crystal & case & method & remark & intensity-weighted centroid of the harmonic frequencies [cm-1] \\
\hline
α-cristobalite SiO2(101) with 4.9 single silanols per nm² & band of the Hf-O stretch of O bonded to C and Hf (mixed with the O-C stretch of CH3 bonded to O; 2 modes per cell) at the reacting site before the step O-Hf(OMe)3* + H2S → O-Hf(OMe)2(SH)* + MeOH (earlier: Hf(OMe)4 monomer binds at O-H and loses OMe as MeOH), 1.6 nm² cell & rev-vdW-DF2 & such values missed their lab check in r2SCAN+rVV10; less sure, as it couples to atoms that were held & 477 \\